First-principles data

r²SCAN gives AuAg₂Cu in I4/mmm, tetragonal a resistivity × MFP, worst axis of 10.1 ×10⁻¹⁶ Ω m². r²SCAN predicts that Cu₅Ge₂Se₇ in C2, monoclinic has a formation energy per atom of -0.3 eV atom⁻¹. r2SCAN+rVV10 gives BiSnSr in Cm, monoclinic a density of states at the Fermi level of 0.23 per eV per atom. r2SCAN+rVV10 predicts that SnSb₃As in Cc, monoclinic has a minimum Sb–As interatomic distance of 2.66 Å, a minimum Sn–As interatomic distance of 2.68 Å and a minimum Sn–Sb interatomic distance of 2.87 Å. r²SCAN gives Ir₂Co₁₃ in P1̄, triclinic a Fermi-level DOS projected onto Co 3d orbitals (per eV per Co atom) of 0.63 and a Fermi-level DOS projected onto Ir 5d orbitals (per eV per Ir atom) of 0.61. HSE06 predicts that alluaudite-type NaCo₃H₂As₃O₁₂ has a theoretical smallest direct band-gap energy Eg,dir of 3.95 eV. r2SCAN+rVV10 predicts that Bi₄Mg₂SrBa in I4mm, tetragonal has an avg. Bader charge (Ba) of 1.27 e, an avg. Bader charge (Sr) of 1.40 e, an avg. Bader charge (Mg) of 1.50 e and an avg. Bader charge (Bi) of -1.42 e. HSE06 gives alpha-B₆O a theoretical band gap of 2.8 eV. r2SCAN+rVV10 predicts that SnLaS in P4/nmm, tetragonal has an occupation n_5d per La atom of 1.9, an occupation n_4f per La atom of 0.2, an occupied La 4f band center relative to the Fermi level of -2.15 eV, an occupation n_5s per Sn atom of 1.4, an occupied Sn 5s band center relative to the Fermi level of -7.03 eV and an occupation n_5p per Sn atom of 2.7. r²SCAN gives Zr8C5 in R-3m (remark: metallic, and in good metals electrons carry most of the heat) a ratio of bulk modulus to shear modulus of 1.56, a vl of 6.86 km/s, a transverse speed of sound of 4.03 km/s, an average sound velocity of 4.46 km/s, a Debye temperature TD of 526 K and a minimum phonon thermal conductivity of 1.3 W m⁻¹ K⁻¹. r2SCAN+rVV10 gives C₂₄H₁₆O₄ in C2, monoclinic a hole effective mass at 6° from the a axis of 23 m₀. r2SCAN+U predicts that WFr₃F₇ in P4/mbm, tetragonal has an electric field gradient Vzz at W of -29.8 ×10²¹ V/m² and an electric field gradient asymmetry η at the tungsten nucleus of 0.05.